the gas-phase reaction AlMe2Cl(PH3) → AlMe2Cl + PH3 was studied in a collision-limit estimate on PBE0-D3(BJ) (remark: not checked against measurements), where its upper limit of log10 k∞ (k∞ in s⁻¹) at 200 °C equals 11.1, its upper limit of log10 k∞ (k∞ in s⁻¹) at 300 °C equals 12.1 and its upper limit of log10 k∞ (k∞ in s⁻¹) at 400 °C equals 12.8. the Σ3(77-2)/(1 1 10)[1-10] asymmetric tilt GB in bcc W was studied in LAK + Landauer transport (remark: the same calculation in r2SCAN missed its lab check), where its specific resistance equals 2.01 fΩ m², its mean reflection coefficient for electrons arriving from the (77-2) grain equals 58.1 %, its mean reflection coefficient for electrons arriving from the (1 1 10) grain equals 61.8 % and its ballistic Landauer conductance per unit area equals 0.2978 ×10¹⁵ S/m². Within HSE06 (partly with r2SCAN force constants) + T-matrix and Boltzmann transport, a Mo-on-Sn substitution in rutile tin dioxide [P42/mnm] (charge state +2, free-carrier scattering neglected, defect concentration 1 × 10²⁰ cm⁻³, directionally averaged) (remark: the same calculation in r2SCAN missed its lab check on dopants that give free carriers; the defect's scattering is probably a little low; the change in the bonds probably reaches beyond the atoms calculated) is found to have a κ_L (300 K, defect IFC perturbation only) of 32.8 W m-1 K-1. Within ωB97M-V//r2SCAN+rVV10, the reaction O-H* + Mo(NtBu)2(NMe2)2 → O-Mo(NtBu)2(NMe2)* + HNMe2 (Mo(NtBu)2(NMe2)2 = bis(tert-butylimido)bis(dimethylamido)molybdenum) at a full inhibitor layer of butylphosphonic acid (bound by BuPO3H2 + OH* → PC4H10O3* + H2O; 5.4 per nm²) on a-Al2O3 slab with 7.2 surface OH per nm² (simulation cell cross-section 1.11 nm²) (remark: not checked against measurements; crowded by its periodic images; from a constrained structure, not a true saddle; one patch of a glass that a learned potential made; the reference layer relaxed to a lower form; the slab has a lower form) is found to have a surface reaction barrier starting from the adsorbed state of 17.66 eV.